Computed values

With HSE06 on r2SCAN+rVV10 geometries, we obtain for a (110) MgO/BeO superlattice in the rock-salt structure (4/2 cation-layer stacking, stress-free) (remark: not checked against measurements) a total energy referenced to 0.667 NaCl-type MgO plus 0.333 wurtzite-type BeO of 184.1 meV per formula unit.